Simulation summary

- Mg5ZnO6 (P-6m2, no. 187), under biaxial strain of +2% in the (11-20) plane: r2SCAN ΔE vs. the undeformed cell 4.896 meV per atom, mean in-plane normal stress in the tension-positive convention 3.918 GPa
- HfZrCSe (P63mc, no. 186): PET-MAD-S 1.6 (machine-learned potential) K0 151 GPa
- Ba3Mg4O7 (Immm, no. 71): r2SCAN formation energy from the elements -2.4 eV per atom
- BaCa2Br6 (P-31m), -1.2% uniaxial strain along [0001]: r2SCAN ΔE vs. the undeformed cell 0.218 meV per atom, longitudinal stress in uniaxial tension (+) or compression (−) -0.158 GPa
- ordered Ge0.5Si2.5C (Pmm2, no. 25), +1.2% axial strain in the [100] direction: PBEsol DOS near EF (about ±0.2 eV) 0.122 states/eV per atom, ΔE vs. the undeformed cell 0.495 meV per atom, longitudinal stress in uniaxial tension (+) or compression (−) 0.692 GPa
- WO2 (Fm-3m), +1% biaxial strain in the (001) plane, other dimensions held: MS2 computed Eg 0.0 eV
- CaAsO2Cl (P21/m, no. 11): HSE06 computed Eg 4.8 eV
- Ca4Fe (Pm-3m): LDA DOS near EF (about ±0.2 eV) 1.199 states/eV per atom, spin polarization ratio near the Fermi energy -41.01 %, largest atomic spin magnetic moment 2.218 Bohr magnetons
- TaNb2Al9 (Fmmm, no. 69): r2SCAN+SOC DOS near EF (about ±0.4 eV) 0.151 states/eV per atom
- SrRhGe3 (I4mm), at 2.5 GPa: r2SCAN relative volume change -2.618 %
- Zr2Cu2GeSiP2 (P-4m2): r2SCAN intrinsic resistivity at 300 K 16 uOhm cm
- Au2Zn3 (R-3m, no. 166), in the unit cell of Pd2Zn3: vdW-DF-C09 DOS near EF (about ±0.2 eV) 0.209 states/eV per atom